First-principles data

[rev-vdW-DF2//r²SCAN+rVV10] non-crystalline HfO2 with 6.7 surface OH groups per square nanometer, reaction Hf(NMe2)4 → HfC8H24N4(H)* (in which the surface's O-H bond parts, with what it took from the surface in brackets; Hf(NMe2)4 = tetrakis(dimethylamido)hafnium) at a full inhibitor layer of butyltrihydroxysilane (bound by Si(nBu)(OH)3 + OH* → SiC4H11O3* + H2O; 4.2 per nm²), A = 1.19 nm² per cell (remark: not checked against measurements; one patch of a glass that a learned potential made; the reference layer relaxed to a lower form): reaction energy (from the separated reactants to the adsorbed products) = -0.71 eV